First-principles data

When 2H-NbS2 is calculated with HSE06, the density of electronic states g(E) within roughly 0.4 eV on either side of the Fermi level is 0.628 states/eV per atom.
We ran LDA on TaWV2S8 (space group Pmm2) and found that its density of electronic states g(E) within roughly 0.4 eV on either side of the Fermi level is 0.625 states/eV per atom, its degree of spin polarisation around EF is -0.08 % and its maximum spin magnetic moment on a single atom is 0.146 μ_B.
We ran PBEsol on tin on the gallium site (4-fold site) in Sr2Pt4Ga3Bi (space group C222) (1 in 9) and found that its density of electronic states g(E) within roughly 0.4 eV on either side of the Fermi level is 0.438 states/eV per atom.
When Mg7InSn2 (space group I4/mmm) is calculated with r2SCAN, the density of electronic states g(E) within roughly 0.4 eV on either side of the Fermi level is 0.223 states/eV per atom.
When platinum on the gold site (next to 10 Ag and 2 Au) in Au3Ag7 (space group P-1) (1 in 9) is calculated with HSE06 (remark: doubtful), the density of electronic states g(E) within roughly 0.4 eV on either side of the Fermi level is 0.210 states/eV per atom.
When TaNb2Mo9 (space group Immm) is calculated with PBEsol, the density of electronic states g(E) within roughly 0.4 eV on either side of the Fermi level is 0.516 states/eV per atom, the shear modulus (VRH average) is 113.8 GPa, the Hill Young's modulus EH is 297.9 GPa, the maximum phonon frequency at Γ (simulation cell) is 260.7 cm-1, the mixing energy relative to NbMo3 and TaMo3 in the Fm-3m structure is -0.256 meV atom⁻¹ and the isotropic Poisson ratio (VRH) is 0.309.
We ran HSE06 on a neutral Sn-on-Ta antisite in Ti3TaSn2 (space group P-3m1) (54-atom cell) and found that its density of electronic states g(E) within roughly 0.4 eV on either side of the Fermi level is 0.577 states/eV per atom.
When niobium on the aluminum site in perovskite Ti3AlC (25% Nb) is calculated with HSE06, the density of electronic states g(E) within roughly 0.4 eV on either side of the Fermi level is 0.421 states/eV per atom.
When the neutral nitrogen self-interstitial in TaMo4N5 (space group Amm2) (50-atom cell) is calculated with r2SCAN, the density of electronic states g(E) within roughly 0.4 eV on either side of the Fermi level is 0.460 states/eV per atom.
We ran HSE06 on Sn substituting for Ge in Ti4GeN2 (space group Cmcm) (1 in 6) and found that its density of electronic states g(E) within roughly 0.4 eV on either side of the Fermi level is 0.356 states/eV per atom.
When a neutral sulfur antisite on the tellurium site in PtSTe (space group C2/m) (36-atom cell) is calculated with r2SCAN, the density of electronic states g(E) within roughly 0.4 eV on either side of the Fermi level is 0.244 states/eV per atom.
When beta-Sn (space group I4_1/amd) is calculated with PBEsol, the density of electronic states g(E) within roughly 0.4 eV on either side of the Fermi level is 0.497 states/eV per atom.